Simulation summary

K3Mn2Br3Cl4 (space group Immm)
functional: r²SCAN+U+rVV10
electron occupation of the 3p subshell per chlorine atom: 5.7
band center ε_3p − E_VBM of occupied Cl states: -1.93 eV

WCrAl2 (space group P4mm)
functional: r²SCAN
bulk modulus B0: 185 GPa

Rh2Pt8Zn (space group C2/m)
functional: r²SCAN
remark: metallic, and in good metals electrons carry most of the heat
Pugh's ratio B/G: 2.94
longitudinal sound velocity vL: 4.41 km/s
transverse sound velocity: 2.14 km/s
mean sound velocity vm: 2.40 km/s
Debye temperature θD: 291 K
lower limit of lattice thermal conductivity: 0.80 W/m-K

Cs2Pd(SO4)2 (space group P-1)
functional: r²SCAN
electronic band gap at the r2SCAN level without SOC: 2.21 eV